1. PtCs2Cl3F [Amm2]: r2SCAN+rVV10 energy separation ΔE to the next valence band 0.02 eV
2. ZnCaOSe [Cmc21]: r2SCAN energy separation ΔE to the next valence band 0.31 eV
3. Bi6SeO12 [R-3]: r2SCAN energy separation ΔE to the next valence band 0.00 eV
4. Rb2UAs2S6 [C2/m]: r2SCAN+rVV10 energy separation ΔE to the next valence band 0.30 eV
5. LiNaNH [Pnma]: r2SCAN energy separation ΔE to the next valence band 0.00 eV
6. C4H16N10O6S [P-1]: r2SCAN+rVV10 energy separation ΔE to the next valence band 0.06 eV
7. Y2GeBr2 [P-3m1]: r2SCAN+rVV10 energy separation ΔE to the next valence band 0.00 eV
8. PaAgNa2Se4 [P2/m]: r2SCAN+rVV10 energy separation ΔE to the next valence band 0.33 eV
9. Sr4CrN4 [Pnma]: r2SCAN energy separation ΔE to the next valence band 0.00 eV
10. BGSe (BaGa4Se7) [Pmn21]: r2SCAN+rVV10 energy separation ΔE to the next valence band 0.00 eV
11. K5H3F2 [C2/m]: r2SCAN energy separation ΔE to the next valence band 0.08 eV
12. NaK3Te2O8 [P-3m1]: r2SCAN energy separation ΔE to the next valence band 0.05 eV
13. potassium tetrafluoroaluminate (KAlF4) [P4/mmm]: r2SCAN energy separation ΔE to the next valence band 0.00 eV
14. Na2(H2SeO3)(SeO4)·H2O [Cmc21]: r2SCAN energy separation ΔE to the next valence band 0.06 eV
15. Ag3TeI [R3]: r2SCAN+rVV10 energy separation ΔE to the next valence band 0.02 eV
16. TmRbO2 [R-3m]: r2SCAN energy separation ΔE to the next valence band 0.00 eV